First-principles data

Q: What does transition-state theory on rev-vdW-DF2//r²SCAN+rVV10 give for the reaction [C4H9S]* + AlMe3 → Me* + [C4H9S]AlMe2* (AlMe3 = trimethylaluminium) at a full inhibitor layer of butanethiol (bound by BuSH → C4H9S* + ½ H2; 5.7 per nm²), less one molecule per cell, on pristine Ru(0001) (surface cell area 1.57 nm², p = 10 Pa) (remark: not checked against measurements; from a constrained structure, not a true saddle; the top may be a constrained point on the way into the layer; with estimated vibrations)?
A: The log10 of the rate constant from the adsorbed state in s⁻¹ at 250 °C is 8.5.

Q: What does transition-state theory with Eckart tunneling on PW6B95-D3(BJ)//ωB97X-D3(BJ) give for the gas-phase reaction SiCl(CH3)3 + SiH(OSiH3)3 → SiH(CH3)3 + SiCl(OSiH3)3 (second reactant: a molecular model of a hydride; surface modeled: silica) (remark: not checked against measurements)?
A: The common logarithm of the high-pressure limiting rate coefficient in cm³ molecule⁻¹ s⁻¹ at 100 °C is -38.4, the common logarithm of the high-pressure limiting rate coefficient in cm³ molecule⁻¹ s⁻¹ at 200 °C is -33.7, the common logarithm of the high-pressure limiting rate coefficient in cm³ molecule⁻¹ s⁻¹ at 300 °C is -30.5 and the common logarithm of the high-pressure limiting rate coefficient in cm³ molecule⁻¹ s⁻¹ at 400 °C is -28.3.